DFT results

single Ti adatom on 2% biaxially tensile-strained freestanding monolayer 2H-MoS2; HSE06 (remark: such sites, shapes and spins missed their lab check); net spin moment (charge +2) 2 μB; distance from the Ti atom to its nearest neighbour, S (charge +2) 2.44 Å; height of the Ti atom above the sheet's outer atomic plane (charge +2) 1.54 Å; Bader charge of the Ti atom (charge +2) 1.44 e; net spin moment (charge +1) 3 μB; distance from the Ti atom to its nearest neighbour, S (charge +1) 2.43 Å
fluorinated monoclinic HfO2(001), with 7.6 bridging F per nm², then modified (O replaced by 2 F: 0.9 per nm²), recoil ejection of HfF from the surface, kick along the outward normal to the group HfF as a whole, which has 3 Hf-O and 3 Hf-F bonds to the surface and whose Hf lies 1.70 Å below the highest atom, 1.06 nm² cell at 0 K, one trajectory after a recoil of 16.03 eV, the departing fragment being the kicked atoms with any ligands that hung on them, less any that have broken away; r²SCAN molecular dynamics (remark: may be off, as the trajectory didn't conserve energy well); rise of the departing fragment (at 341.86 fs) 6.53 Å; rise of the departing fragment (at 380.86 fs) 7.03 Å
hydroxylated anatase TiO2(001) at a terminal OH coverage of 4.7 nm⁻², C atom (bonded to 2 H and 2 C; one of 2 alike) of intact adsorbed BuNH2, adsorbate coverage of 0.78 per nm²; r²SCAN ΔSCF on r²SCAN+rVV10 geometries (remark: the real surface's full reconstruction is left out; at best metastable, as a reacted form is lower); core-level C 1s binding energy (from the vacuum level of the adsorbate-free surface, calibrated to one measured line) 290.45 eV
the aqueous cleavage of the Si-Ge bond of Si(GeH3)2(OH)-GeH3 (a cluster model of SiGe) by NH2O⁻, 3 further explicit waters, etchant at 1 mol/L, associative path; LC-ωPBE-D3(BJ)/SMD//B3LYP-D4 (remark: this method missed its lab check; the change with temperature is unreliable; ωB97M-V's barriers for Ge and SiGe are far above those from measured etch rates); log10 of the Eyring rate per bond in s⁻¹ (80 °C, 1 mol/L of etchant) 6.1
β-Si3N4(0001) with 6.0 NH2 and 6.0 NH per nm², band of the C-C stretch of CH3 bonded to C (mixed with the N-C stretch of CH2 bonded to C and N; Si-N stretch of NH bonded to Hf and Si; the lower in wavenumber of 2 such; 2 modes per cell) at the reacting site after the step N-H* + Hf(NEtMe)4 → N-Hf(NEtMe)3* + HNEtMe, 1.5 nm² cell; PBEsol (remark: not checked against measurements; the product may have lower forms; rough, from few k-points); infrared intensity (per cell, summed over both in-plane directions) 89 km/mol
individual F atom on an uncovered NiAl(110) substrate; transition-state theory on rev-vdW-DF2 with r²SCAN+rVV10's prefactor (remark: the same calculation in r2SCAN+rVV10 missed its lab check on barriers); rate per path of hopping in the easiest direction (25 °C) 7.5e+10 s⁻¹
clean Ir(111) surface, C atom (in C5H5Mg; bonded to H, 2 C and Mg; one of 5 alike) of reacted MgCp2 (split into C5H5Mg (on Ir) and C5H5 (on Ir)), adsorbate coverage of 0.98 per nm²; r²SCAN ΔSCF on r²SCAN+rVV10 geometries (remark: not checked against measurements; other products may be lower); initial-state part of the C 1s shift (relative to C bonded to H, 2 C and Mg in gaseous MgCp2, after adding the adsorbate-free surface's work function) 1.19 eV
NH/TiN(111) (1 ML, bulk-continuation N sites), surface N atom (bonded to 3 Ti, and to Ti of the adsorbate; 0.2 Å above the adsorbate-free surface's top heavy atom) beside the adsorbed product of the step N-Ti(C5H5)(NMe2)2* + NH3 → N-Ti(C5H5)(NH2)(NMe2)* + HNMe2 (earlier: TiCp(NMe2)3 binds at N-H and loses NMe2 as HNMe2), adsorbate coverage of 1.08 per nm²; r²SCAN on r²SCAN+rVV10 geometries (remark: an idealized termination; the product may have lower forms); Bader charge of N (ground state) -1.57 e; Bader charge of N (with the core hole, counting its charge) -1.36 e
bare wurtzite ZnO(10-10), F atom (in F5Mo; bonded to Mo, and to Zn of the surface; F-Mo 2.01 Å, F-surface Zn 1.94 Å) of reacted MoF6 (split into F5MoO (with O from the slab, on Zn) and F (on Zn)), coverage 0.75 per nm²; r²SCAN on r²SCAN+rVV10 geometries (remark: other products may be lower); Bader charge of F (ground state) -0.70 e; Bader charge of F (with the core hole, counting its charge) 0.00 e; adsorbate's gain of Bader electrons with the core hole (which overstates the charge transfer) 0.22
diamond cubic Si, gold-germanium pair (AuSi–GeSi), charge 0, spin 3/2, about C3v symmetry, nucleus: Si with 4 Si at 2.36 Å, 5.94 Å from the atom with the most spin, mean of 6 alike; DD-PBE0 on HSE06 geometries (remark: the ground state is unsure; the isotropic part lacks core polarization); isotropic ²⁹Si hyperfine coupling a -7.08 MHz; axial ²⁹Si hyperfine coupling b (A∥ = a + 2b) -1.52 MHz
amorphous InGaZnO4 of low density (4.75 g/cm³), In atom (bonded to 5 O; 3.71 Å from the defect) at two interstitial H from a split H2 (charge 0; as one H on metal and a hydroxyl; the metals nearest to either H are Zn at 1.6 Å, Ga at 2.5 Å, Zn at 2.5 Å, Ga at 3.2 Å and In at 3.7 Å); HSE06 on r²SCAN geometries (remark: such values missed their lab check, which had only other elements; a learned potential made the glass); quadrupole coupling C_Q of ¹¹⁵In 221 MHz
zinc blende Al0.67Sc0.33N with Si on 2.08% of the cation sites and C on 2.08% of the anion sites, stress-free, one quasi-random Al31Sc16SiCN47 cell; LDA (remark: not checked against measurements); lattice constant a 4.495 Å